At the vdW-DF2 level, OH adsorbed on Mo(110), with half a layer of O in threefold hollows (2×1) (coverage 0.89 per nm², intact) shows a d$_{min}$(O_ads-Mo_surf) of 2.16 angstrom.